Simulation summary

We ran RPBE on r²SCAN geometries on the nitrogen recoil atom in boron nitride (BN) (space group F-43m) (184-atom simulation box at 0 K, individual trajectory at recoil energy 29.7 eV, 4 bonded B neighbours, impulse along [0.17 -1 0.01] at 48° to the direction towards one of them, N atom 3.6 Å forward along the recoil axis and 0.6 Å off it) (remark: not checked against measurements) and found that its stored energy of the relaxed damage is 15.24 eV.
We ran PBEsol on r²SCAN geometries on a recoiling Al atom in AlAs (space group F-43m) (bonded to 4 As, 144-atom cell at 0 K, kicked along [0.34 0.92 -1], 49° from pointing at a bonded neighbour, on a line that passes 1.0 Å from the Al atom 3.9 Å ahead, one trajectory after a recoil of 9.95 eV) (remark: not checked against measurements) and found that its stored energy of the relaxed damage is 4.61 eV.
We ran RPBE on r²SCAN geometries on a recoiling S atom in MoS2 (2H polytype, bonded to 3 Mo, 150-atom cell at 0 K, at r2SCAN+rVV10's lattice, kicked along [-0.11 -0.89 1 -0.55], 104° from pointing at a bonded neighbour, on a line that passes 1.1 Å from the S atom 4.7 Å ahead, one trajectory after a recoil of 14.3 eV) (remark: not checked against measurements) and found that its stored energy of the relaxed damage is 6.38 eV.
When the aluminum recoil atom in aluminium nitride (AlN) (space group P63mc) (wurtzite, PKA bonded to 4 N, 192-atom supercell at 0 K, recoil direction [-0.73 1 -0.27 -0.28], 43° from the direction to a bonded neighbor, impact parameter 1.0 Å with the N atom 3.5 Å ahead, single trajectory at a PKA energy of 88.7 eV) is calculated with r²SCAN (remark: not checked against measurements), the stored energy of the relaxed damage is 7.54 eV.
When the oxygen recoil atom in magnesia (MgO) (space group Fm-3m) (6-fold coordinated by Mg, 184 atoms in the cell, 0 K, knock-on direction ≈3° from [211] and 33° from an outward bond vector, Mg atom 1.8 Å ahead and 1.1 Å off that line, one run with recoil energy 42.8 eV) is calculated with r²SCAN (remark: not checked against measurements), the stored energy of the relaxed damage is 10.10 eV.
We ran RPBE on r²SCAN geometries on the silicon recoil atom in carborundum (SiC) (space group P63mc) (PKA in 4H (one of the polytype's inequivalent sites, bonds to 4 C), 192-atom supercell at 0 K, launched ~3° from [11-20], 37° from a nearest-neighbour bond, impact parameter 0.2 Å to the Si atom 3.1 Å in front, E_PKA = 56.3 eV, one trajectory) (remark: not checked against measurements) and found that its stored energy of the relaxed damage is 11.05 eV.
When the oxygen recoil atom in hafnium dioxide (HfO2) (monoclinic baddeleyite structure with a < b < c and β = 99°, knocked-on atom with 4 bonded Hf neighbours, 192-atom cell, 0 K, initial velocity along [1 0.58 -0.25], 31° from aiming at a bonded neighbour, path missing the O atom 2.8 Å ahead by 1.0 Å, single trajectory after a 35.7 eV recoil) is calculated with PBEsol on r²SCAN geometries (remark: not checked against measurements), the stored energy of the relaxed damage is 5.17 eV.
We ran HSE06 on r²SCAN geometries on a recoiling Se atom in WSe2 (2H polytype, bonded to 3 W, 150-atom cell at 0 K, at r2SCAN+rVV10's lattice, kicked along [-1 0.04 0.96 0.42], 4° from pointing at a bonded neighbour, on a line that passes 0.2 Å from the W atom 2.5 Å ahead, one trajectory after a recoil of 35.7 eV) (remark: not checked against measurements) and found that its stored energy of the relaxed damage is 9.62 eV.
When the indium recoil atom in indium(III) phosphide (InP) (space group F-43m) (144-atom simulation box at 0 K, individual trajectory at recoil energy 14.3 eV, 4 bonded P neighbours, impulse along [0.34 0.92 -1] at 49° to the direction towards one of them, In atom 4.0 Å forward along the recoil axis and 1.0 Å off it) is calculated with r²SCAN (remark: not checked against measurements), the stored energy of the relaxed damage is 5.48 eV.
We ran PBEsol on r²SCAN geometries on the oxygen recoil atom in indium gallium zinc oxide (InGaZnO4) (layered, Ga/Zn-ordered structure, axes b < a < c, bonded to 3 In and 1 Zn, 182-atom cell at 0 K, kicked along [-0.74 1 -0.52], 51° from pointing at a bonded neighbour, on a line that passes 0.7 Å from the Ga atom 3.8 Å ahead, one trajectory after a recoil of 17.2 eV) (remark: not checked against measurements; may depend on the k-points and the cell's size) and found that its stored energy of the relaxed damage is 4.70 eV.
We ran HSE06 on r²SCAN geometries on a recoiling Ga atom in InGaAs2 (CuAu-ordered zinc blende structure, bonded to 4 As, 144-atom cell at 0 K, kicked along [-0.61 -1 0.69], 12° from pointing at a bonded neighbour, on a line that passes 0.5 Å from the As atom 2.4 Å ahead, one trajectory after a recoil of 15.7 eV) (remark: not checked against measurements) and found that its stored energy of the relaxed damage is 5.44 eV.
We ran RPBE on r²SCAN geometries on a recoiling N atom in Si3N4 (β-Si3N4 structure, on a threefold axis, bonded to 3 Si, 182-atom cell at 0 K, kicked about 3° off [10-10], 6° from pointing at a bonded neighbour, on a line that passes 0.2 Å from the Si atom 1.7 Å ahead, one trajectory after a recoil of 46.9 eV) (remark: not checked against measurements) and found that its stored energy of the relaxed damage is 7.91 eV.